1. Ga on As's site near the interface of HfO2 on GaAs(110), 5.2 Å into the GaAs from interface 1, the upper (110) face of GaAs against HfO2, at a site bonded to 4 Ga: r2SCAN meta-GGA (remark: one site in one model; its depth differs with its charge; the same calculation in HSE06 missed its lab check) spacing of the (q/q−1) and (q+1/q) charge transition levels, U_eff = ε(q/q−1) − ε(q+1/q), at q = +1 0.25 eV
2. O interstitial near the amorphous Al2O3/amorphous SiO2 interface, 0.5 Å into the amorphous Al2O3 from interface 2, bonded to 1 O + 1 Si at charge +1, bonded to 1 Al + 1 Si at charge -2: HSE06 hybrid DFT (remark: one site in one model; the defect moves or rebonds away from this site; not converged with the cell's size; this method missed its lab check) spacing of the (q/q−1) and (q+1/q) charge transition levels, U_eff = ε(q/q−1) − ε(q+1/q), at q = 0 0.77 eV
3. Ga vacancy near the SiO2/GaN(1-100) interface, 6.3 Å into the GaN from interface 1, at a site bonded to 4 N: HISS (remark: one site in one model; the defect moves or rebonds away from this site; a broken-symmetry spin state; the same calculation in HSE06 missed its lab check) spacing of the (q/q−1) and (q+1/q) charge transition levels, U_eff = ε(q/q−1) − ε(q+1/q), at q = +2 -0.82 eV, spacing of the (q/q−1) and (q+1/q) charge transition levels, U_eff = ε(q/q−1) − ε(q+1/q), at q = +1 0.90 eV
4. near-interfacial nitrogen vacancy in the Si3N4/GaN(1-100) system, 6.3 Å into the GaN from interface 2, at a site bonded to 4 Ga: HSE06 hybrid DFT (remark: one site in one model; this method missed its lab check) spacing of the (q/q−1) and (q+1/q) charge transition levels, U_eff = ε(q/q−1) − ε(q+1/q), at q = 0 0.09 eV
5. C_i near SiO2 on polar-face 4H-SiC (model 3), 0.6 Å into the amorphous SiO2 from interface 2, the C face, (000-1), of 4H-SiC against SiO2, bonded to 1 C + 1 O at charge +2, bonded to 1 C + 1 H + 1 O + 1 Si at charge -2: HISS (remark: one site in one model; includes a wider rearrangement of the stack; the defect moves or rebonds away from this site; a charge may be bound only by the small cell; the same calculation in HSE06 missed its lab check) spacing of the (q/q−1) and (q+1/q) charge transition levels, U_eff = ε(q/q−1) − ε(q+1/q), at q = -1 -1.02 eV
6. In vacancy near the interface of pseudomorphic In0.5Ga0.5As on InP(001), 2.2 Å into the In0.5Ga0.5As from interface 1, at a site bonded to 4 As: r2SCAN meta-GGA (remark: one site in one model; the defect moves or rebonds away from this site; not converged with the cell's size; a broken-symmetry spin state; the same calculation in HSE06 missed its lab check) spacing of the (q/q−1) and (q+1/q) charge transition levels, U_eff = ε(q/q−1) − ε(q+1/q), at q = 0 -0.25 eV, spacing of the (q/q−1) and (q+1/q) charge transition levels, U_eff = ε(q/q−1) − ε(q+1/q), at q = -1 -0.08 eV
7. O interstitial near the amorphous HfO2/amorphous InGa3Zn2O8 interface, 2.5 Å into the amorphous HfO2 from interface 1, bonded to 2 Hf + 1 O at charge +2, bonded to 3 Hf + 1 Zn at charge -2: r2SCAN meta-GGA (remark: one site in one model; the defect moves or rebonds away from this site; its depth differs with its charge; the same calculation in HSE06 missed its lab check) spacing of the (q/q−1) and (q+1/q) charge transition levels, U_eff = ε(q/q−1) − ε(q+1/q), at q = +1 0.01 eV
8. interstitial O2 molecule in a-InGaO with In:Ga = 1:5, at a site beside a void where it rests at charge 0 as a triplet O2 molecule, with O bonded to no metal, and O bonded to no metal: HSE06 hybrid DFT (remark: a learned potential made the glass; not checked against measurements, and a related check on crystals missed; one site in one model) effective correlation energy U_eff -0.45 eV